DFT-r2SCAN gives tetragonal platinum indium silicide (Pt7InSi2) [I4/mmm, #139] a net magnetic moment of 0.00 μB/atom.

DFT-r2SCAN gives orthorhombic calcium tungsten oxide (CaW3O9) [Cmcm, #63] a net magnetic moment of 0.00 μB/atom.

r2SCAN+U predicts that tetragonal copper manganese iodide (Cu2MnI4) [I-42m, #121] has a net magnetic moment of 0.00 μB/atom.

DFT-r2SCAN gives hexagonal yttrium rhodium boride (YRh3B2) [P6/mmm, #191] a net magnetic moment of 0.00 μB/atom.

r2SCAN+rVV10 gives rhombohedral bismuth antimonide (BiSb) [R3m, #160] a net magnetic moment of 0.00 μB/atom.

r2SCAN+D4 gives Sb2SiTe4 [R-3m] a net magnetic moment of 0.00 μB/atom.

DFT-r2SCAN gives MgS2O7 [P-1] a net magnetic moment of 0.00 μB/atom.

DFT-r2SCAN gives orthorhombic rubidium indium telluride (RbInTe) [Pnma, #62] a net magnetic moment of 0.00 μB/atom.

DFT-r2SCAN gives orthorhombic sodium indium chloride (Na5InCl8) [Cmmm, #65] a net magnetic moment of 0.00 μB/atom.

DFT-HSE06 gives triclinic strontium vanadium oxide (SrV4O10) [P-1, #2] (remark: the magnetic order is undecided) a net magnetic moment of 0.13 μB/atom.

DFT-r2SCAN gives Hf3TlC2 [P63/mmc] a net magnetic moment of 0.00 μB/atom.

DFT-r2SCAN predicts that monoclinic Na2BeB2O5 [C2/c, #15] has a net magnetic moment of 0.00 μB/atom.